DFT results

Task: estimate the PET-MAD-S 1.6 (machine-learned potential) result for Al substituting for Sn in MgTl2SnTe4 (I-42m) (1 in 4).
Answer: substitution energy -0.72 eV

Q: What does PET-MAD-S 1.6 (machine-learned potential) give for the Ca4 Pd5 Zr1 (110) surface (No. 123) (9.7 Å slab)?
A: The surface energy is 0.89 J/m².

Q: What does r2SCAN+D3(BJ) give for Ti-site Ru (Ru_Ti) in Nb1 O8 Ti2 V1 (No. 71) (substitution level 1/8) (remark: doubtful: it includes the strain energy of another functional's geometry)?
A: The substitution energy is 6.43 eV.

Task: estimate the DFT-r2SCAN result for neutral interstitial O (O_i) in Al1 C2 Hf1 Nb2 (No. 194) (calculated in a cell of 48 atoms).
Answer: largest shift of a host atom 0.113 Å

Q: What does DFT-HSE06 give for a neutral Ca-on-Au antisite in Ca2Pd3Au (R-3m) (24-atom cell, from the pure elements) (remark: doubtful: it includes the strain energy of another functional's geometry)?
A: The defect formation energy is 1.35 eV.

Q: What does HISS give for a neutral In-on-Sn antisite in Rh6In3B2Sn2 (P-62m) (26-atom cell)?
A: The density of states within about 0.4 eV of the Fermi level is 0.282 states/eV per atom.

Q: What does rev-vdW-DF2 give for a neutral S-on-Si antisite defect (S_Si) in Cs2 S3 Si1 (No. 12) (calculated in a cell of 36 atoms)?
A: The calculated widest gap near the Fermi level is 1.719 eV and the calculated gap between filled and empty levels is 0.937 eV.

Task: estimate the HISS result for Cr1 Ta2 V1 (No. 123).
Answer: calculated band gap 0.00 eV